{"formula": "β-Si3N4", "case": "complex formed by B incorporated on the Si sublattice and antisite Si on the N sublattice, on the N site with 3 Si neighbours at a mean 1.73 Å, net spin 1 μB at charge -1 and 0 μB at charge -2, in a metastable form at charge -2", "xc": "HSE06 + one-dimensional multiphonon theory", "remark": "one charge is never the lowest (negative U); the same atoms are lower as another defect; such values missed their lab check badly, and real capture can be far faster", "electron capture cross section by direct multiphonon emission at 300 K for the defect in charge state -1 [cm²]": 7.7e-20, "electron capture cross section by direct multiphonon emission at 150 K for the defect in charge state -1 [cm²]": 1.2e-20, "electron capture cross section by direct multiphonon emission at 450 K for the defect in charge state -1 [cm²]": 1.7e-19, "C_n (300 K, direct multiphonon capture, defect charge q = -1 before capture) [cm³/s]": 1.1e-12, "local Arrhenius activation energy of the electron-capture cross-section σ_n at about 300 K, trap charge -1 before capture [eV]": 0.06}
{"formula": "bixbyite In2O3(001) capped with amorphous Al2O3", "case": "O atom (bonded to 3 Al at 1.82 to 1.97 Å; 3.2 Å from the defect's centre; 2.3 Å into the amorphous Al2O3 from the interface) at an O vacancy with added Cl (charge +1; 2.1 Å into the amorphous Al2O3 from the interface) in a stack", "xc": "HSE06 hybrid DFT", "remark": "one small model of the interface; includes a wider rearrangement of the stack", "IAO partial charge on O in the ground state [e]": -0.89}
{"formula": "defect complex of an oxygen vacancy and an added sulfur atom near the a-HfO2/a-In2O3 heterointerface", "case": "5.4 Å into the amorphous HfO2 from interface 1", "xc": "r2SCAN meta-GGA", "remark": "one site in one model; shallow levels aren't counted; the defect moves or rebonds away from this site; includes a wider rearrangement of the stack; a more oxidized form may be more stable; its depth differs with its charge", "only stable charge state within the gap of amorphous In2O3 [e]": 6}
{"formula": "dissociation SiCl4* → SiCl3* + Cl* on the mixed Ru/Si-terminated RuSi(110) surface (CsCl structure) precovered with 16.5 Ru atoms per nm²", "case": "0.97 nm² cell", "xc": "r2SCAN+rVV10//rev-vdW-DF2", "remark": "the same calculation in rev-vdW-DF2 missed its lab check on clean surfaces' barriers; the program warned about an electronic state; the saddle is mainly another motion than the bond's breaking; DFT didn't follow the whole path; further bonds break past the saddle", "activation energy from the adsorbed reactant [eV]": 0.07, "apparent activation barrier, referenced to the gas-phase reactant [eV]": -1.04}
{"formula": "B-Nb2O5", "sg": "C2/c", "case": "Ag incorporated on the Nb sublattice, in the growth that favours it most, with chemical potentials relative to the elements of 0 eV for Ag and -7.36 eV for Nb", "xc": "r2SCAN with HSE06 band edges", "remark": "an unsure finite-size correction; not checked against measurements", "formation energy in the +6 charge state with the Fermi level at the valence band maximum [eV]": -2.15}
{"formula": "2-atom Mn nanocluster on the (0001) face of 4H-SiC, with one hydrogen atom bound to each outermost silicon atom", "case": "lowest form found, including any reaction with the surface", "xc": "rev-vdW-DF2", "remark": "the same calculation in r2SCAN+rVV10 missed its lab check; it reacts with the surface, and a lower structure may well be missing", "E_b = [n E_adatom/slab − E_cluster/slab − (n − 1) E_slab]/n [eV]": 0.72, "E_b = (E_slab + n E_atom − E_cluster/slab)/n [eV]": 1.48}
{"formula": "reaction AlCpI2* → AlCpI* + I* on Al-terminated D023-ZrAl3(110)", "xc": "optB88-vdW//rev-vdW-DF2", "remark": "this method puts whole depositions too far uphill", "reaction energy with each species adsorbed separately [eV]": -0.26}
{"formula": "hydroxylated (-111) face of monoclinic-phase HfO2 with singly coordinated OH at 2.3 nm⁻² and bridging OH at 2.3 nm⁻²", "case": "band of the O-H stretch of hydrogen-bonded OH bonded to two Hf (one mode per cell) at the reacting site before the step O-H* + AlMe3 → O-AlMe2* + CH4, 1.3 nm² cell", "xc": "rev-vdW-DF2", "average interatomic distance in the bonds that stretch [Å]": 1.012}
{"formula": "HCOO adsorbed on Ru(0001) precovered with 1.3 hfac per nm²", "case": "1.59 nm² cell, hfac: hexafluoroacetylacetonate", "xc": "r2SCAN+rVV10//rev-vdW-DF2", "remark": "the same calculation in rev-vdW-DF2 missed its lab check on clean surfaces; the clean surface's cell may differ in width", "coverage-induced change in adsorption energy from the clean surface (positive if weaker) [eV]": -0.17}
{"formula": "surface reaction CHC(O)CCO_ads → CHC(C)O_ads + CO_ads over Ir(100)", "xc": "harmonic transition-state theory on rev-vdW-DF2", "remark": "this method missed its lab check on barriers", "log10 of the forward rate constant in s⁻¹ at 200 °C": 9.1, "log10 of the forward rate constant in s⁻¹ at 300 °C": 9.9, "log10 of the forward rate constant in s⁻¹ at 400 °C": 10.4, "log10 of the site-normalized backward rate constant in s⁻¹ at unit coverages, 300 °C": 2.2}
{"formula": "amorphous GaZnO_x (Ga/Zn = 1/5)", "case": "Ga atom (with a share of the trapped electrons; neighbours O at 1.89, 1.90 and 1.90 Å; nearest metal Zn at 2.42 Å; 1.62 Å from the defect) at an O vacancy (charge 0; the missing O was bonded to 1 Ga and 3 Zn; nearest metals Zn at 1.6 Å, Ga at 1.6 Å, Zn at 2.4 Å, Zn at 2.4 Å and Ga at 3.2 Å)", "xc": "LAK on r2SCAN geometries", "remark": "such values missed their lab check; a learned potential made the glass", "⁷¹Ga quadrupolar coupling constant C_Q [MHz]": -23.7, "η_Q": 0.60}
{"formula": "Q³ α-cristobalite SiO2(101) surface (4.9 SiOH nm⁻²)", "case": "band of the torsion of OH bonded to Ge (mixed with the torsion of OH bonded to Si; the lower in wavenumber of 2 such; one mode per cell) at the reacting site after the step Ge-O-H* + Hf(NMe2)4 → Ge-O-Hf(NMe2)3* + HNMe2 (earlier: GeCl4 binds at O-H and loses Cl as HCl, then H2O replaces the grafted group's Cl with OH, releasing HCl (three times)), 1.6 nm² cell", "xc": "r2SCAN+rVV10", "remark": "such values missed their lab check in r2SCAN+rVV10; the product may have lower forms; less sure, as it couples to atoms that were held", "harmonic wavenumber [1/cm]": 544, "harmonic band position after H → D exchange [1/cm]": 403}
{"formula": "solid Fe(C5H4Me)2", "case": "molecular crystal, space group P21/c, 4 formula units per primitive cell", "xc": "r2SCAN+rVV10//rev-vdW-DF2", "remark": "the same calculation in rev-vdW-DF2 missed its lab check on differences between like compounds; melting and decomposition are ignored", "log₁₀[p_vap(25 °C)/Pa]": -0.8, "log₁₀[p_vap(75 °C)/Pa]": 1.5, "log₁₀[p_vap(125 °C)/Pa]": 3.2, "temperature at which the vapour pressure of the solid reaches 1 Torr [K]": 364}
{"formula": "MgZnSe2", "sg": "P-4m2", "case": "Zr on Zn's site, an ordered alloy, with the pure elements as reservoirs", "xc": "r2SCAN+rVV10 with HSE06 band edges", "remark": "not checked against measurements", "formation energy ΔE_f with the Fermi level at the center of the bandgap [eV]": -0.21, "q minimizing the formation energy E_f(q) at E_F = E_g/2 above the VBM [e]": 2}
{"formula": "InGaZnO4 quenched into the amorphous state at 3 K ps⁻¹", "case": "O atom (bonded to 2 In, 1 Ga and 1 Zn; 3.78 Å from the defect) at an O vacancy (charge +2; the missing O was bonded to 2 In and 2 Zn; nearest metals Zn at 2.1 Å, In at 2.2 Å, In at 2.3 Å, Zn at 2.5 Å and Ga at 2.7 Å)", "xc": "r2SCAN meta-GGA", "remark": "such values missed their lab check; a learned potential made the glass; includes a lasting rearrangement of the glass", "¹⁷O NMR quadrupolar coupling parameter C_Q [MHz]": 2.14, "η_Q": 0.62}
{"formula": "amorphous In-Ga-Zn oxide (In:Ga:Zn = 2:1:1)", "case": "O atom (bonded to 2 In and 2 Ga at 1.85 to 2.39 Å), defect-free, quenched sample 8", "xc": "HSE06 on r2SCAN geometries", "remark": "such values missed their lab check; a learned potential made the glass", "¹⁷O NMR quadrupolar coupling parameter C_Q [MHz]": -3.13}